DFT results

Mo(110), with half a layer of O in threefold hollows (2×1), surface Mo atom (bonded to O and 10 Mo, and to Cl of the adsorbate; 1.0 Å below the adsorbate-free surface's top heavy atom; one of 2 alike) beside intact adsorbed HfCp2Cl2, coverage 0.89 per nm² by r2SCAN on r2SCAN+rVV10 geometries -> ground-state partial charge on Mo from Bader analysis 0.41 e, Bader charge of Mo with the core hole (hole charge included) -0.02 e